Simulation summary

Calculations on a random alloy of GdTa0.125Nb0.875O4 (space group C2/c) with DFT-r2SCAN yield a heat of mixing of 0.2 meV atom⁻¹, an alloy interaction parameter of 0.009 eV per shared site, a total spin moment per atom of 0.00 μ_B/atom, a volumetric mass density of 7.09 g cm⁻³ and a relative excess volume V^E/V_Vegard of 0.0 %.